Simulation summary

* amorphous HfO2 with 6.7 OH/nm², reaction O-H* + HfCl4 → O-HfCl3* + HCl at a full inhibitor layer of pivalic acid (bound by tBuCOOH + OH* → C5H9O2* + H2O; 3.3 per nm²), less one molecule per cell,, in-plane cell area 1.19 nm²: optB88-vdW//r2SCAN+rVV10 (remark: not checked against measurements; one patch of a glass that a learned potential made) reaction energy (from the separated reactants to the separated products) -0.69 eV
* TiN(111), with a full layer of O in the places of the next N, and H on one O in three, carrying the product of O-H* + Ru(tmm)(CO)3 → O-Ru(CO)3(tmm·H)*, reaction Ru(CO)3(tmm·H)* + H2 → RuH(CO)3(tmm·H)* + H* (with that H on an atom that held the fragment), in-plane cell area 0.93 nm²: rev-vdW-DF2//r2SCAN+rVV10 (remark: not checked against measurements; from a constrained structure, not a true saddle; the precursor's own reaction is doubtful; the reference surface relaxed to a lower form) activation barrier (from the adsorbed state) 0.55 eV, transition-state energy (relative to the separated reactants) 0.44 eV
* amorphous SiO2 slab terminated by 4.1 F per nm², reaction F* + Hf(MeCp)2Me(OMe) → OMe* + Hf(MeCp)2MeF (Hf(MeCp)2Me(OMe) = methoxo(methyl)bis(methylcyclopentadienyl)hafnium), in-plane cell area 1.45 nm², pressure of the gas 10 Pa: transition-state theory on optB88-vdW//r2SCAN+rVV10 (remark: not checked against measurements; one patch of a glass that a learned potential made; the slab has a lower form) log10 of the rate constant of desorption of the gaseous product in s⁻¹ (250 °C) 11.5
* bare W(110), reaction Hf(NMe2)4 → Hf(NMe2)3* + NMe2* (Hf(NMe2)4 = tetrakis(dimethylamido)hafnium) at a full inhibitor layer of octylphosphonic acid (bound by OctPO3H2 → PC8H18O3* + ½ H2; 5.4 per nm²), less one molecule per cell,, 1.48 nm² cell: rev-vdW-DF2//r2SCAN+rVV10 (remark: not checked against measurements; a surface atom is drawn up, over an unknown barrier; from a constrained structure, not a true saddle; the inhibitors move aside, over an unknown barrier; the reference layer relaxed to a lower form) transition-state energy (relative to the separated reactants) 9.90 eV, activation barrier (from the adsorbed state) 10.38 eV, shift of the transition-state energy by the inhibitor (inhibited less uninhibited surface, each at its best site) 12.90 eV